First-principles data

We ran B3LYP-D4/C-PCM on the attack of H3PO4 on Si(OH)3-OHf(OH)3 (a cluster representing hafnium silicate) that breaks the Si–O bond in water (3 extra explicit H2O, [etchant] = 1 M, associative pathway) (remark: this method missed its lab check; the metal has fewer neighbors than in many solids, so may react far more easily than its film; the metal may hold too few waters; forms with a further bridge, which can be much lower, were left out) and found that its Gibbs free energy rise ΔG (25 °C, between the two barrier-defining points of ωB97M-V) is 86.3 kJ mol⁻¹. When the aqueous cleavage of the Si-H bond of Si(OSiH3)(SiH3)2-H (a cluster model of silicon's native oxide) by F⁻ with NH4⁺ (3 further explicit waters, etchant at 1 mol/L, its parts already together, associative path) is calculated with B3LYP-D4/C-PCM (remark: this method missed its lab check), the Gibbs free energy rise ΔG (25 °C, between the two barrier-defining points of ωB97M-V) is 88.4 kJ mol⁻¹. We ran B3LYP-D4/C-PCM on the aqueous cleavage of the Si-C bond of Si(OH)3-C6H5 (a cluster model of a low-k film, as made or after a plasma) by water (extra explicit H2O: 3, medium: pure water, mechanism: direct with no adduct) (remark: this method missed its lab check) and found that its Gibbs free energy rise ΔG (25 °C, between the two barrier-defining points of ωB97M-V) is 178.6 kJ mol⁻¹. When the aqueous cleavage of the Hf-O bond of Hf(OH)3-OY(OH)2(H2O) (a cluster model of doped or mixed HfO2) by acid hydrolysis with H3O⁺ (3 additional explicit water molecules, 1 M etchant, hydrolysis) is calculated with B3LYP-D4/C-PCM (remark: this method missed its lab check; the metal has fewer neighbors than in many solids, so may react far more easily than its film; the metal may hold too few waters; ωB97M-V's barriers on metals are below measured ones; forms with a further bridge, which can be much lower, were left out), the Gibbs free energy rise ΔG (25 °C, between the two barrier-defining points of ωB97M-V) is 35.7 kJ mol⁻¹. When Si–N bond cleavage in the silicon oxynitride cluster model Si(OSiH3)3-NHSiH3 by H3PO4 together with H3O⁺ in aqueous solution (3 additional explicit water molecules, 1 M preassociated etchant, associative pathway) is calculated with B3LYP-D4/C-PCM (remark: this method missed its lab check; ωB97M-V's Si-N barriers are far below those from measured etch rates), the Gibbs free energy rise ΔG (25 °C, between the two barrier-defining points of ωB97M-V) is 36.3 kJ mol⁻¹. When the aqueous cleavage of the Si-F bond of Si(OSiH3)3-F (a cluster model of fluorinated SiO2) by OH⁻ (3 extra explicit H2O, [etchant] = 1 M, associative pathway) is calculated with B3LYP-D4/C-PCM (remark: this method missed its lab check; rough, as its top isn't a saddle), the Gibbs free energy rise ΔG (25 °C, between the two barrier-defining points of ωB97M-V) is 52.0 kJ mol⁻¹. We ran B3LYP-D4/C-PCM on the aqueous cleavage of the Si-O bond of Si(CH3)2-O in the ring Si(CH3)2O(SiH2O)3 (a cluster model of a low-k organosilicate) by F⁻ (3 further explicit waters, etchant at 1 mol/L, associative path) (remark: this method missed its lab check) and found that its Gibbs free energy rise ΔG (25 °C, between the two barrier-defining points of ωB97M-V) is 94.0 kJ mol⁻¹. When aqueous-phase scission of the germanium–silicon bond in Ge(OH)3-SiH3 (a molecular model for SiGe) by the NH2O⁻ ion (3 extra explicit H2O, [etchant] = 1 M, associative pathway) is calculated with B3LYP-D4/C-PCM (remark: this method missed its lab check; B3LYP-D4 and ωB97M-V disagree, so the saddle may be misplaced; ωB97M-V's barriers for Ge and SiGe are far above those from measured etch rates), the Gibbs free energy rise ΔG (25 °C, between the two barrier-defining points of ωB97M-V) is 133.9 kJ mol⁻¹.